DFT-HSE06 run on Y3CuSiSe7 in P63 finished: net moment = 0.0 μB/atom
HSEsol run on chalcopyrite MgSnAs2 in I-42d finished: net moment = 0.0 μB/atom
r2SCAN+rVV10 run on cubic perovskite BaSiO3 finished: net moment = 0.0 μB/atom
DFT-r2SCAN run on NdRhGe2 in Cmcm (remark: 4f moments left out) finished: net moment = 0.0 μB/atom
r2SCAN+rVV10 run on KC4ON3H2 in P21/c finished: net moment = 0.0 μB/atom
DFT-r2SCAN run on NaCuSe2 in Pnnm finished: net moment = 0.0 μB/atom
DFT-r2SCAN run on Pd6Pt3Ga in P21/m finished: net moment = 0.0 μB/atom
DFT-r2SCAN run on LaFeB in P4/nmm finished: net moment = 0.0 μB/atom
r2SCAN+rVV10 run on Sr8Cu4Mn6O15S4 in C2/m (remark: the magnetic order is undecided) finished: net moment = 0.2 μB/atom
DFT-r2SCAN run on Sr7In3O2 in I4/mmm finished: net moment = 0.0 μB/atom
DFT-r2SCAN run on CuZn3InS5 in P1 finished: net moment = 0.0 μB/atom
r2SCAN+rVV10 run on Er2HgS4 in Fd-3m (remark: 4f moments left out) finished: net moment = 0.0 μB/atom
DFT-HSE06 run on ramsdellite TiO2 finished: net moment = 0.0 μB/atom
r2SCAN+rVV10 run on Ba2In2Sb3 in C2/m finished: net moment = 0.0 μB/atom
r2SCAN+rVV10 run on NiPSe3 in C2/m finished: net moment = 0.0 μB/atom
DFT-r2SCAN run on Y4PbS2 in Cmcm finished: net moment = 0.0 μB/atom
DFT-r2SCAN run on Li4F3 in P4/mmm (remark: the magnetic order is undecided) finished: net moment = 0.1 μB/atom
DFT-r2SCAN run on Y4IrGa12 in Im-3m finished: net moment = 0.0 μB/atom
DFT-r2SCAN run on Fe13Si2 in P-1 finished: net moment = 2.2 μB/atom
DFT-r2SCAN run on Ti2C in R-3m finished: net moment = 0.0 μB/atom
DFT-HSE06 run on KCa2LaF8 in I4/mmm finished: net moment = 0.0 μB/atom
r2SCAN+rVV10 run on GeTe3 in P1 finished: net moment = 0.0 μB/atom
DFT-r2SCAN run on ordered YSe0.75S0.25 in Cmmm finished: net moment = 0.0 μB/atom
r2SCAN+rVV10 run on LaTeCl in Pnma finished: net moment = 0.0 μB/atom